NiAs-type chromium(II) telluride(11-20) slab, 8.1 Å film
functional: r2SCAN meta-GGA
remark: doubtful: it includes the strain energy of another functional's geometry
surface energy: 0.4 J/m²

Ge6Te5S, 2D sheet
functional: DFT (PBE)
mean distance to the nearest neighbour: 2.644 Å
height between the outermost atoms: 3.124 Å
lattice constant a: 6.078 Å
lattice constant b: 9.422 Å
mean distance from Te to its 3 nearest neighbours: 2.835 Å
mean distance from S to its 3 nearest neighbours: 2.467 Å